Calculated properties

compound & system & functional & remark & shortest bond length between an Cl atom of the adsorbate and an Ta atom of the surface [Å] \\
\hline
SiMe3Cl adsorbed on bare cubic TaN(100), distorted & not dissociated, surface concentration 0.65E14 cm-2 & vdW-DF2 & the thin slab distorts; the surface is metastable, as it has a lower form; at best metastable, as a reacted form is lower in r2SCAN+rVV10 & 2.94 \\